- PdCuSi4 (space group R-3m): DFT-PBE ΔHf -0.01 eV atom⁻¹
- Ta2SSe3 (space group Pm, no. 6): PBE+D3(BJ) ΔHf -0.91 eV atom⁻¹
- TaNb2WO8 (space group P-1, no. 2): DFT-PBE (remark: doubtful: it includes the strain energy of another functional's geometry) ΔHf -2.34 eV atom⁻¹
- InAlAs2 (space group P-3m1): DFT (r2SCAN) ΔHf -0.18 eV atom⁻¹
- ScCu2PS2 (space group I4/mmm, no. 139): DFT-PBE (remark: doubtful: it includes the strain energy of another functional's geometry) ΔHf -0.49 eV atom⁻¹
- L12 PdCu3: PET-OMat-S (machine-learned potential) ΔHf -0.11 eV atom⁻¹
- wurtzite indium phosphide: DFT-PBE ΔHf -0.25 eV atom⁻¹; vs measured: InP (F-43m): formation enthalpy -88.7 kJ/mol (298 K)
- LaNbN2Cl2 (space group R3m, no. 160): PBE+D3(BJ) ΔHf -1.54 eV atom⁻¹
- Hg2Zn3S5 (space group R3m): rVV10 (remark: doubtful: it includes the strain energy of another functional's geometry) ΔHf -0.55 eV atom⁻¹
- WMoSi4 (space group P21/m, no. 11): rSCAN (remark: doubtful: it includes the strain energy of another functional's geometry) ΔHf -0.38 eV atom⁻¹
- VMoW2O10 (space group Cm, no. 8): SCAN (remark: doubtful: it includes the strain energy of another functional's geometry) ΔHf -2.26 eV atom⁻¹
- Hf3TiTe8 (space group P2/m, no. 10): DFT-PBE (remark: doubtful: it includes the strain energy of another functional's geometry) ΔHf -0.76 eV atom⁻¹
- Zr4Nb2C3N3 (space group Pm, no. 6): r²SCAN+rVV10 (remark: doubtful: it includes the strain energy of another functional's geometry) ΔHf -1.43 eV atom⁻¹
- HfMoNi2Si8 (space group P2/m, no. 10): DFT-PBEsol ΔHf -0.32 eV atom⁻¹
- RhCo2 (space group P-6m2, no. 187): DFT-PBE ΔHf 0.05 eV atom⁻¹
- InGa2Al3As2P4 (space group P1): PW91 (remark: doubtful: it includes the strain energy of another functional's geometry) ΔHf -0.47 eV atom⁻¹
- HfZrTi2O8 (space group Pmmm, no. 47): rSCAN (remark: doubtful: it includes the strain energy of another functional's geometry) ΔHf -3.55 eV atom⁻¹
- ZrTiSe4 (space group P2/m, no. 10), nanosheet, 1 layer: PET-OMAD-S (machine-learned potential) (remark: doubtful: it includes the strain energy of another functional's geometry) ΔHf -1.20 eV atom⁻¹
- tetragonal γ-lithium aluminate: DFT-PBE ΔHf -2.76 eV atom⁻¹; vs measured: formation enthalpy -1188.7 kJ/mol (γ, 298.15 K, solution calorimetry)
- In4Ga2TeSe5 (space group Cm), sheet, 1 layer: r²SCAN+rVV10 (remark: doubtful: it includes the strain energy of another functional's geometry) ΔHf -0.54 eV atom⁻¹
- CoNiSi (space group Pmn21, no. 31): PET-OMat-S (machine-learned potential) ΔHf -0.49 eV atom⁻¹
- GaGeTe (space group R-3m), sheet, 1 layer: DFT (LDA) (remark: doubtful: it includes the strain energy of another functional's geometry) ΔHf -0.17 eV atom⁻¹
- NiAs-type ZrTe (space group P63/mmc): DFT (LDA) (remark: doubtful: it includes the strain energy of another functional's geometry) ΔHf -0.93 eV atom⁻¹
- GaAlP2 (space group R3m, no. 160): RPBE (remark: doubtful: it includes the strain energy of another functional's geometry) ΔHf -0.52 eV atom⁻¹
- YScAl2O6 (space group R32): DFT-PBE ΔHf -3.23 eV atom⁻¹
- La10Sn6ICl (space group P-31m): DFT-PBEsol ΔHf -1.01 eV atom⁻¹
- PtNiSi (space group I-4m2, no. 119): SevenNet-0 (machine-learned potential) ΔHf -0.61 eV atom⁻¹
- Ca6Ge2SO (space group C2/m): DFT (LDA) (remark: doubtful: it includes the strain energy of another functional's geometry) ΔHf -1.48 eV atom⁻¹
- HfPtSi (space group Pnma, no. 62): DFT-PBEsol ΔHf -1.17 eV atom⁻¹
- gallium(II) sulfide (GaS) (space group R-3m, no. 166), nanosheet, 1 layer: PBE+D4 (remark: doubtful: it includes the strain energy of another functional's geometry) ΔHf -0.67 eV atom⁻¹
- Cu3AlIn2O6 (space group C2/m, no. 12): PBE+D3 (remark: doubtful: it includes the strain energy of another functional's geometry) ΔHf -1.40 eV atom⁻¹
- β-gallium oxide: optB86b-vdW (remark: doubtful: it includes the strain energy of another functional's geometry) ΔHf -2.05 eV atom⁻¹; vs measured: formation enthalpy -1080 kJ/mol, or -2.239 eV/atom (298 K)